{"formula": "Ir(111)-(2×2)-O (fcc hollow, 1/4 ML)", "case": "band of the skeletal bend at C bonded to three C and Ru (mixed with the skeletal bend at CH bonded to two C and Ru; the 3rd highest in wavenumber of 4 such; 2 modes per cell) at the reacting site after the step Ru(EtCp)2 → C14H17Ru* + H* (Ru(EtCp)2 dissociates at a C-H bond of an ethyl's CH3), lateral cell size 1.0 nm²", "xc": "r2SCAN+rVV10", "remark": "such values missed their lab check in r2SCAN+rVV10; the product may have lower forms", "harmonic wave number of the lowest-energy mode in the band [cm⁻¹]": 592, "position of the band's highest-lying mode in the harmonic approximation [cm⁻¹]": 616}